Calculated properties

## 3-atom Ta cluster on bare NiSi(010), in the setting Pnma, whose b is the shortest axis, lowest form found, including any reaction with the surface
r2SCAN+rVV10 results
remark: may include a change of the surface itself; it reacts with the surface, and a lower structure may well be missing; the thin slab distorts; the surface is metastable, as it has a lower form
shortest Ta-Ta distance within the cluster: 2.93 Å
shortest distance to a surface Si atom: 2.46 Å
net Bader charge on the cluster: 3.30 e
net Hirshfeld spin moment on the cluster: 0.0 μB
adhesion energy against the free cluster frozen in this shape (positive if bound): 20.65 eV

## Mo(110)-supported Ta5 cluster, lowest flat-lying form
r2SCAN+rVV10 results
shortest Ta-Ta distance within the cluster: 2.74 Å
shortest distance to a surface Mo atom: 2.52 Å
net Bader charge on the cluster: 0.75 e
net Hirshfeld spin moment on the cluster: 0.0 μB
adhesion energy against the free cluster frozen in this shape (positive if bound): 23.30 eV

## Al(111)-supported Ta4 cluster, lowest heaped or upright form
r2SCAN+rVV10 results
shortest Ta-Ta distance within the cluster: 2.60 Å
shortest distance to a surface Al atom: 2.68 Å
net Hirshfeld spin moment on the cluster: 0.7 μB
adhesion energy against the free cluster frozen in this shape (positive if bound): 8.17 eV